Computed values

TmPdSb (space group F-43m) by MACE-MPA-0 (machine-learned potential) -> cell volume per atom 23.3 Å³/atom